First-principles data

| Crystal | Space group | Theory | Result |
|---|---|---|---|
| GeS3Sn2 | Pmn21, orthorhombic | r2SCAN+rVV10 | calculated E_g^dir 1.32 eV |
| GaRb2Sb2 | Pnma, orthorhombic | HSE06 | calculated E_g^dir 1.47 eV; calculated E_g^SOC 1.45 eV |
| F54S3Sb20 | P1, triclinic | HSE06 | calculated E_g^dir 4.15 eV; calculated E_g^SOC 4.08 eV |
| calcium-ferrite-type CaGa2O4 | - | r²SCAN | calculated E_g^dir 4.08 eV |